A gallium–titanium defect pair (Ga_Hf–Ti_Hf) in HZO (HfZrO4) (Pc) (polar orthorhombic phase, Hf and Zr in alternate (001) planes, charge 0, spin 1/2, about C1 symmetry, nucleus: Zr with 7 O at 2.03 to 2.29 Å, 3.53 Å from the atom with the most spin) was studied in PBEsol on HSE06 geometries (remark: not checked against measurements; a lower, rearranged state exists), where its ⁹¹Zr quadrupole coupling constant CQ equals -27.9 MHz. Cl on O's site next to interstitial H in monoclinic ZrO2 (P21/c) (charge +1, spin 1/2, on the O site with 3 Zr at a mean 2.09 Å, about C1 symmetry, nucleus: Zr with 7 O at 2.05 to 2.29 Å, 3.17 Å from the atom with the most spin) was studied in hybrid DFT (HSE06) (remark: not checked against measurements; this charge is never the stable one), where its ⁹¹Zr quadrupole coupling constant CQ equals -9.63 MHz and its η_EFG equals 0.27.